Computed values

Calculations on Li3MoO3F3 (space group R3) with LDA yield a calculated band gap of 4.2 eV.

Calculations on Au_Pd in PdNi7 intermetallic (space group Fm-3m) (1/4 substitution) with optPBE-vdW (remark: doubtful) yield a net spin moment of the cell of 17.45 μB.

Calculations on Bi_Sn (next to 6 Ag and 6 Sn) in Pd4Ag5Sn3 intermetallic (space group P3m1) (1/12 substitution) with BEEF-vdW (remark: doubtful: it includes the strain energy of another functional's geometry) yield a substitution energy of 0.2 eV.

With HISS, we obtain for HfZrSnS2Te3Se (space group Cm) (remark: doubtful: it includes the strain energy of another functional's geometry) an energy of mixing from HfZr2S2Te3Se and HfSn2S2Te3Se in the P1 structure of -17.15 meV/atom.

Calculations on Mg6PSe5 (space group Cm) (near pair) with r2SCAN yield a shortest distance between the two P atoms of 2.348 Å.

Calculations on a freestanding sheet of In2Si2TeS5 with r2SCAN (remark: doubtful) yield an electron affinity of 4.4 eV.

With LDA, we obtain for Cs_i× in CsKIn2Pb2 intermetallic (space group P4mm) (24 atoms/cell) (remark: doubtful) a density of states within about 0.4 eV of the Fermi level of 0.234 states/eV per atom.

With optB88-vdW, we obtain for the (001) surface plane of palladium nickel boride (PdNi2B) (space group Cmcm) (13.3 Å thin film) a density of states within about 0.2 eV of the Fermi level of 0.622 states/eV per atom.